DFT results

| crystal | case | method | remark | result |
|---|---|---|---|---|
| GaAs (F-43m) with Sc on 6.25% of the Ga sites (1.4×10²¹ cm⁻³) | periodic array of neutral dopants, at the undoped r2SCAN lattice, no spin-orbit coupling | LAK on r2SCAN geometries | the same calculation in HSE06 missed its lab check | calculated energy gap change due to doping, between the band edges of host character 0.269 eV |
| abstraction reaction RhH(CO)4 + F → Rh(CO)4 + HF in the gas phase | - | ωB97X-D3(BJ) | - | molar reaction entropy ΔrS at T = 298 K and p = 1 bar 21.0 J/(mol K); ΔZPE of reaction 0.3 kJ mol⁻¹ |
| germanium at the coincidence interface joining the (111) face of copper to the tantalum-terminated (0001) face of trigonal Ta2N | areal solute density 1/0.72 nm⁻², commensurate 13:9 surface cells, θ = 13.9°, ε(Ta2N) = -1.2%, -1.2% | RPBE | not checked against measurements; an idealized interface, with no sites tried inside the Ta2N | segregation energy at the preferred site with respect to the substitutional position in bulk Cu (negative = exothermic) -0.27 eV |
| a-In2O3 | In atom (neighbours O at 2.01, 2.10, 2.12 and 2.65 Å; nearest metal In at 3.09 Å; 2.46 Å from the defect) with the most spin in its sphere at an O vacancy holding one H (charge 0; as H on metal; the missing O was bonded to 4 In; nearest metals In at 2.4 Å, In at 2.5 Å, In at 2.5 Å, In at 2.5 Å and In at 2.6 Å) | r2SCAN | not checked against measurements; a learned potential made the glass; it may ionize in a larger cell; this method's Ga and In couplings were 30 to 70% too small in two measured radicals; the isotropic part lacks core polarization; this form is never the stable one in HSE06 | ¹¹⁵In Fermi contact hyperfine coupling 3277 MHz; smallest-magnitude principal value of the ¹¹⁵In hyperfine tensor 3197 MHz; intermediate-magnitude principal value of the ¹¹⁵In hyperfine tensor 3201 MHz; ¹¹⁵In HFCC (largest-magnitude principal component) 3432 MHz |